{"compound": "ScAlCO", "space_group": "P63mc", "system": "gap: HSE06, wavelength: 589, thickness: 500", "method": "r2SCAN+rVV10 with independent particles and HSE06's gap", "electronic permittivity by independent particles": 6.48}
{"compound": "Cd1 Cl4 O2 Tl2", "space_group": "C2/m", "method": "r2SCAN+rVV10", "volume [Å³/atom]": 21.9}
{"compound": "C6 Cs1", "space_group": "R3̄m", "system": "(0001) slab", "method": "r2SCAN+rVV10", "work function [eV]": 2.20}
{"compound": "Ge1 I3 Na1", "space_group": "R3c", "method": "r2SCAN+rVV10", "energy of formation [eV/atom]": -0.73}
{"compound": "F4 Pb1", "space_group": "I4/mmm", "measured": "formation enthalpy = -225 kcal/mol, or -1.95 eV/atom (298 K)", "method": "DFT-r2SCAN", "energy of formation [eV/atom]": -2.03}
{"compound": "CdTe, doped with 10^20.2 cm⁻³ Na and 10^17 cm⁻³ Cl, grown at 400 °C with anion share 0.3", "method": "VASP (PBEsol)", "log10 of the holes per cm³": 10.88, "log10 of the compensating charge per cm³": 19.07, "supersaturation [eV]": 0.342}
{"compound": "Li2 O6 Po1 Sn1", "space_group": "R3", "method": "r2SCAN+rVV10", "energy of formation [eV/atom]": -1.58}
{"compound": "Pd8 Zr1", "space_group": "I4/mmm", "system": "Hᵢ", "method": "DFT-r2SCAN", "binding energy of one added H atom [eV]": 0.12, "volume that one added H atom takes up [Å³]": 2.4, "change of the cell's net moment with one H atom added [μB]": 0.00}
{"compound": "AgSnF7", "space_group": "P-1", "method": "rev-vdW-DF2", "energy of formation [eV/atom]": -1.80}
{"compound": "H1 Sb2 Ti4", "space_group": "I4/mmm", "method": "r2SCAN+rVV10", "volume [Å³/atom]": 16.2}
{"compound": "Gd4 K6 O9", "space_group": "P2/m", "method": "DFT-r2SCAN", "density [g/cm³]": 4.89, "energy above competing phases [meV/atom]": 40, "cohesive energy [eV/atom]": 5.06}
{"compound": "Al3Sc with 2% Nb for Sc", "method": "DFT-PBE", "antiphase boundary energy on the glide plane [mJ/m²]": 484, "antiphase boundary energy on the cross-slip plane [mJ/m²]": 299, "change of the lattice constant by the solute [%]": -0.270, "site-exchange energy [eV]": 2.81}